{"compound": "Rh", "space_group": "Pm-3m", "method": "r2SCAN", "theoretical density [g cm⁻³]": 10.78, "E_hull (compound itself excluded from the hull) [meV per atom]": 797, "cohesive energy Ec [eV per atom]": 4.64, "total density of states (TDOS) at EF [per eV per atom]": 1.65, "measured": "Rh (Fm-3m): cohesive energy = 138 kcal/mol, or 5.98 eV per atom (heat of atomization); Rh (fcc, Fm-3m): density = 12.4 g/cm³ (298 K)"}
{"compound": "Ba5Cr5O14", "space_group": "P-3m1", "method": "r2SCAN+U", "theoretical density [g cm⁻³]": 5.71, "E_hull (compound itself excluded from the hull) [meV per atom]": -1}
{"compound": "ordered Mg0.5Cd0.25Zn0.25S", "space_group": "I-42m", "method": "r2SCAN+rVV10", "theoretical density [g cm⁻³]": 3.31, "E_hull (compound itself excluded from the hull) [meV per atom]": 36, "cohesive energy Ec [eV per atom]": 3.62}
{"compound": "AlSb", "space_group": "F-43m", "method": "r2SCAN", "theoretical density [g cm⁻³]": 4.19, "E_hull (compound itself excluded from the hull) [meV per atom]": -266, "cohesive energy Ec [eV per atom]": 3.33, "measured": "density = 4.26 g/cm³ (cubic, 298 K), cohesive energy = 3.6 eV per atom (enthalpy of atomisation)"}